Simulation summary

According to r2SCAN, NaBiO3 (Pnma) has a bulk modulus B<sub>0</sub> of 104 GPa.

At the HSE06 level, MoAlO<sub>3</sub> (No. 11) (remark: without scattering by spins) shows a κ<sub>lat</sub> (a axis, 300 K, HSE06 BTE) of 17.81 W/m·K, a lattice thermal conductivity along the b axis at room temperature from the Boltzmann transport equation with HSE06 of 32.37 W/m·K, a HSE06 lattice thermal conductivity κ<sub>lat</sub> in the c direction at room temperature from the phonon Boltzmann equation of 14.04 W/m·K, an isotopically pure mean κ<sub>L</sub> at room temperature (HSE06, BTE) of 22.38 W/m·K and a largest principal value of the lattice thermal conductivity tensor at room temperature (HSE06, phonon BTE) of 32.37 W/m·K.